Simulation summary

crystal & case & theory & remark & segregation energy E$_{seg}$ with respect to the same type of site at a depth of 4.3 Å (negative if this site is favoured) [eV] \\
\hline
In_Ni in NiAl(100) (Al-terminated, site depth 1.4 Å) & In moves off-site on relaxation & RPBE on rescaled rev-vdW-DF2 geometries & the same calculation in rev-vdW-DF2 missed its lab check on pure metals; metastable, as the impurity lies over 1 eV lower away from the site & -0.85 \\